Calculated properties

We ran HSE06, on the structure from r²SCAN+rVV10, of the electrons alone, at long wavelengths on PNF2 (Cmc21) and found that its refractive index in HSE06 is 1.501 and its birefringence in HSE06 is 0.216. Experimentally, PNF2 (P21/c) has a refractive index of 1.428 (at 589 nm, middle principal value, 293 K).

When Gd$_{2}$O$_{3}$ (gadolinia) (R$\bar{3}$m) is calculated with HSE06, on the structure from r²SCAN, of the electrons alone, at long wavelengths, the refractive index in HSE06 is 2.044 and the birefringence in HSE06 is 0.101. Experiment gives Gd2O3 (C, Ia-3) a refractive index of 1.977 (at 589 nm).